Simulation summary

Crystal	Case	Theory	Ge-Si bond distance (bond to the leaving group) [Å]	Imaginary frequency (absolute value) [cm-1]
the first transition state in the aqueous oxidation of the Ge-Si bond of GeH(SiH3)2-SiH3 (a cluster model of SiGe) by H2O2 with F⁻	3 further explicit waters, etchant at 1 mol/L, its parts already together, multistep oxidation; at this point: Si-F forms	B3LYP-D4/C-PCM	2.445	124